* orthorhombic ordered HgS0.5Se0.5 [Pmc21]: PET-OMat-S+D3(BJ) (machine-learned potential) polycrystalline shear modulus in the Voigt-Reuss-Hill approximation 13.56 GPa, E_VRH 37.35 GPa, VRH Poisson's ratio 0.377, polycrystalline longitudinal elastic wave velocity v_l 2.992 km/s, v_t (polycrystal) 1.330 km/s, Debye temperature Θ_D from the average sound velocity 147.6 K
* cubic AuGaAl [F-43m], +3% biaxial strain in the (001) plane: SCAN near-Fermi-level density of states (DOS, window half-width ≈ 0.2 eV) 0.282 states/eV per atom, average Fermi velocity 11.33 10⁵ m/s